{"formula": "Rb3NaU3Se8", "sg": "C2/m", "xc": "r²SCAN+rVV10", "abs(m_spin) on U (SOC) [Bohr magnetons]": 1.88, "net μ_spin (SOC) [μB per formula unit]": 5.69}
{"formula": "manganese cobalt iridium silicide (MnCoIrSi)", "sg": "F-43m, No. 216", "xc": "r²SCAN", "abs(m_spin) on Mn (SOC) [Bohr magnetons]": 3.41, "abs(m_spin) on Co (SOC) [Bohr magnetons]": 1.47, "abs(m_spin) on Ir (SOC) [Bohr magnetons]": 0.23, "net μ_spin (SOC) [μB per formula unit]": 5.00}